Relaxed structures from a DFT study of Ga on Zr's site next to a vacancy of O in ZrO2 (P21/c); on the O site with 3 Zr at 2.05 to 2.16 Å

They can include metastable forms, forms that only their symmetry keeps from distorting, and reference structures, such as a clean host or a free molecule. Many lattices were held, and may come from another functional. Learned potentials proposed many of the starting structures, and made any amorphous part.

A supercell with the defect (1 Ga, 95 O and 47 Zr atoms, charge -3), relaxed in r2SCAN:
143
Lattice="-4.2917 -10.4497 -5.2508 4.2917 -10.4497 5.2508 -11.1685 5.2249 5.2802" pbc="T T T"
Zr -3.447 -10.257 -3.76
O -4.983 -9.104 -2.682
O -4.502 -11.783 -2.459
O -4.474 -6.577 -2.494
O -2.66 -14.823 -1.77
O -7.813 -9.621 -1.762
O -2.639 -9.575 -1.819
O -2.644 -4.372 -1.801
Zr -6.071 -10.657 -1.494
Zr -6.055 -5.437 -1.516
Zr -3.834 -13.272 -1.086
Zr -8.97 -8.069 -1.104
Zr -3.806 -8.064 -1.081
O -2.065 -17.481 -0.817
O -7.233 -12.212 -0.828
O -2.101 -12.184 -0.819
O -12.375 -6.981 -0.81
O -7.21 -6.999 -0.842
O -2.075 -6.976 -0.793
O -5.398 -14.399 -0.106
O -0.263 -14.409 -0.111
O -10.545 -9.184 -0.084
O -5.378 -9.183 -0.074
O -0.242 -9.175 -0.143
O -10.545 -3.959 -0.101
O -5.397 -3.972 -0.101
O -0.259 -3.974 -0.113
O -0.332 -19.629 -0.034
O -10.053 -6.494 0.122
O -4.901 -6.502 0.122
O -4.922 -11.713 0.152
O -8.225 -8.693 0.846
O -3.032 -8.729 0.838
O -13.391 -3.528 0.822
O -3.05 -3.495 0.816
O -3.089 -13.878 0.853
O -8.24 -3.456 0.857
Zr -1.325 -18.073 1.138
Zr -6.512 -12.859 1.112
Zr -1.325 -12.833 1.106
Zr -11.657 -7.622 1.11
Zr -6.482 -7.623 1.113
Zr -1.292 -7.637 1.127
Zr -11.682 -2.408 1.098
Zr -6.495 -2.372 1.126
Zr -1.296 -2.369 1.086
Zr 0.994 -10.265 1.408
Zr -4.241 -15.447 1.538
Zr 0.9 -15.448 1.516
Zr -9.419 -10.232 1.55
Zr -9.413 -5.011 1.527
Zr -4.242 -5.006 1.525
Zr 0.909 -4.999 1.525
Zr -4.215 0.246 1.457
Zr -4.232 -10.236 1.57
O -2.452 -16.414 1.784
O -7.669 -11.311 1.81
O -2.47 -11.303 1.833
O -12.816 -6.089 1.826
O -7.652 -6.062 1.773
O -2.518 -6.115 1.806
O -7.69 -0.841 1.811
O -2.471 -0.815 1.773
O -5.81 -14.311 2.528
O -0.668 -14.311 2.523
O -10.985 -9.092 2.545
O -5.821 -9.108 2.532
O -10.985 -3.879 2.515
O -5.825 -3.886 2.515
O -0.666 -3.871 2.516
O -0.529 -9.138 2.563
O -5.848 1.364 2.552
O -0.1 -11.783 2.737
O -10.488 -6.566 2.745
O -5.339 -6.578 2.727
O -0.211 -6.583 2.738
O -5.36 -1.342 2.746
O -5.314 -17.007 2.751
O -5.346 -11.783 2.772
O -10.5 -11.745 2.784
O -10.51 -1.349 2.76
O -3.498 -4.351 3.435
O -8.646 -14.811 3.486
O -3.51 -14.815 3.491
O -8.662 -9.602 3.462
O -3.466 -9.56 3.458
O -8.679 -4.385 3.479
O -8.684 0.882 3.469
Zr -6.925 -15.889 3.734
Zr -6.917 -5.452 3.73
Zr -12.086 -5.442 3.721
Zr -1.763 -5.449 3.727
Zr -6.934 -0.19 3.728
Zr -12.086 -10.687 3.776
Zr -6.94 -10.69 3.758
Zr -1.668 -10.64 3.753
Zr -12.067 -0.221 3.761
Ga 2.065 -10.306 4.125
Zr -9.903 2.479 4.15
Zr -9.93 -13.353 4.167
Zr -4.668 -13.26 4.176
Zr 0.484 -13.291 4.166
Zr -9.828 -8.063 4.162
Zr -4.681 -8.058 4.168
Zr -9.828 -2.817 4.154
Zr -4.694 -2.838 4.163
Zr 0.439 -8.086 4.252
O -8.137 -12.211 4.443
O -2.94 -12.182 4.439
O 2.203 -12.167 4.442
O -8.068 -7.032 4.356
O -2.961 -6.947 4.444
O -8.095 -1.745 4.421
O -6.278 -3.952 5.127
O -6.257 -9.199 5.151
O -1.263 -9.127 5.206
O -10.947 -6.509 5.348
O -5.782 -6.472 5.315
O -0.648 -11.775 5.376
O -10.924 -11.71 5.402
O -5.8 -11.724 5.392
O -0.632 -6.458 5.366
O -10.913 -1.272 5.395
O -5.773 -1.263 5.385
O -10.809 3.828 5.533
O -9.09 -8.724 6.08
O -3.973 -8.662 6.109
O -3.934 -3.484 6.067
O -9.093 -3.429 6.099
O -9.058 1.708 6.107
O 1.102 -8.453 6.305
Zr -7.334 -7.579 6.39
Zr -2.21 -7.601 6.39
Zr -7.333 -2.384 6.388
Zr -5.138 -10.204 6.809
Zr -5.183 -5.028 6.838
O -8.523 -6.086 6.865
O -8.557 -11.349 7.093
O -3.343 -6.03 7.062
O -8.53 -0.861 7.097
O -6.586 -3.764 7.723
O -6.751 -9.137 7.793
O -6.024 -6.681 7.869
